First-principles data

Task: estimate the MACE-MPA-0 (machine-learned potential) result for a neutral vacant nickel site (site 4 of 4) in tetragonal Ni₉YZr₂ in P4/mmm (pure-element reservoirs, 48-atom supercell).
Answer: defect formation energy 1.16 eV

Task: estimate the r²SCAN result for neutral antisite lithium on the titanium sublattice (site 3 of 3) in rhombohedral LiO₆Ti₃ in R3 (pure-element reservoirs, 40-atom supercell).
Answer: defect formation energy 0.83 eV

Task: estimate the HSE06 result for a neutral Zn vacancy (site 1 of 3) in MgZn6O7 in Imm2 (28-atom cell, from the pure elements) (remark: doubtful: it includes the strain energy of another functional's geometry).
Answer: defect formation energy 6.99 eV

Task: estimate the HSE06 result for a neutral vacant tantalum site (site 2 of 2) in trigonal C₃Ta₂Ti in P-3m1 (pure-element reservoirs, 48-atom supercell) (remark: doubtful: it includes the strain energy of another functional's geometry).
Answer: defect formation energy 5.78 eV

Q: What does PBEsol give for neutral antisite strontium on the cesium sublattice (14-fold site) in tetragonal AsCs₂SbSr₂ in P4mm (pure-element reservoirs, 24-atom supercell)?
A: The defect formation energy is 0.82 eV.

Q: What does SCAN+rVV10 give for a neutral vacant lanthanum site (site 2 of 3) in orthorhombic La₅Si₂Te in Fmmm (pure-element reservoirs, 32-atom supercell) (remark: doubtful: it includes the strain energy of another functional's geometry)?
A: The defect formation energy is 1.01 eV.

Q: What does LDA give for a neutral hydrogen interstitial in orthorhombic AlGaSb₂ in C222 (pure-element reservoirs, 24-atom supercell) (remark: doubtful: it includes the strain energy of another functional's geometry)?
A: The defect formation energy is 1.12 eV.

Task: estimate the r²SCAN result for neutral antisite iron on the cobalt sublattice in tetragonal CoFeNi₂ in P4/mmm (pure-element reservoirs, 32-atom supercell) (remark: doubtful: it includes the strain energy of another functional's geometry).
Answer: defect formation energy 0.08 eV

Task: estimate the MS-B86bl result for a neutral vacant barium site (next to 4 Pd and 8 Sn) in orthorhombic Ba₂PdSn₃ in Fmmm (pure-element reservoirs, 24-atom supercell) (remark: doubtful: it includes the strain energy of another functional's geometry).
Answer: defect formation energy 3.37 eV

Task: estimate the r²SCAN result for a neutral vacant fluorine site in rorisite (CaClF) in P4/nmm (pure-element reservoirs, 48-atom supercell).
Answer: defect formation energy 6.92 eV

Task: estimate the r2SCAN+D3(BJ) result for a neutral W vacancy (next to 2 S and 4 Se) in Nb2W2S3Se5 in Pm (24-atom cell, from the pure elements).
Answer: defect formation energy 4.15 eV

Q: What does r2SCAN+rVV10 give for a neutral vacant magnesium site (site 2 of 2) in triclinic Mg₂Sb₃Sr₂ in P-1 (pure-element reservoirs, 28-atom supercell) (remark: doubtful: it includes the strain energy of another functional's geometry)?
A: The defect formation energy is 2.54 eV.

Task: estimate the HSE06 result for a neutral vacant oxygen site (3-fold site) in rhombohedral BaNiO₈Se₂ in R-3 (pure-element reservoirs, 36-atom supercell).
Answer: defect formation energy 0.91 eV

Task: estimate the PBEsol result for a neutral xenon interstitial in CsCl-type InYb (pure-element reservoirs, 32-atom supercell).
Answer: defect formation energy 6.31 eV

Task: estimate the LAK result for a neutral potassium interstitial in cubic BaSi₂ in P4₃32 (in the silicon-rich limit, using a cell of 24 atoms) (remark: doubtful: it includes the strain energy of another functional's geometry).
Answer: defect formation energy 5.00 eV

Q: What does rVV10 give for a neutral oxygen self-interstitial in tetragonal LaO₄V in I4₁/a (pure-element reservoirs, 48-atom supercell) (remark: doubtful: it includes the strain energy of another functional's geometry)?
A: The defect formation energy is 1.34 eV.

Q: What does HSE06 give for a neutral vacant phosphorus site (site 1 of 3) in hexagonal Co₁₂Hf₂P₇ in P-6 (pure-element reservoirs, 42-atom supercell) (remark: doubtful: it includes the strain energy of another functional's geometry)?
A: The defect formation energy is 0.78 eV.

Task: estimate the PET-OMAD-S (machine-learned potential) result for neutral antisite tin on the titanium sublattice in monoclinic S₈SnTi₂W in C2/m (pure-element reservoirs, 36-atom supercell).
Answer: defect formation energy 3.02 eV

Q: What does r2SCAN-L give for a neutral Mo vacancy (next to 5 Al and 9 Mo) in Mo4Al3 in I4/mmm (35-atom cell, Al-rich) (remark: doubtful: it includes the strain energy of another functional's geometry)?
A: The defect formation energy is 1.61 eV.

Q: What does rMS-RPBEl give for a neutral C interstitial in TaTi3C4 in Pm-3m (32-atom cell, from the pure elements) (remark: doubtful: it includes the strain energy of another functional's geometry)?
A: The defect formation energy is 4.24 eV.

Q: What does r²SCAN give for a neutral O interstitial in zinc-blende AlAs in F-43m (32-atom cell, Al-rich)?
A: The defect formation energy is -1.55 eV.

Task: estimate the optB88-vdW result for a neutral vacant oxygen site (next to 1 Se) in monoclinic CaH₄O₆Se in C2/c (pure-element reservoirs, 24-atom supercell).
Answer: defect formation energy 0.35 eV

Task: estimate the PET-OMAD-S (machine-learned potential) result for neutral antisite zinc on the silicon sublattice in tetragonal LaSiZn₃ in I4mm (pure-element reservoirs, 25-atom supercell).
Answer: defect formation energy 0.75 eV

Q: What does PBEsol give for a neutral Sb-on-Sc antisite (next to 3 S and 3 Sb) in Sc4SbS3 in P63/mmc (48-atom cell, from the pure elements) (remark: doubtful)?
A: The defect formation energy is 3.23 eV.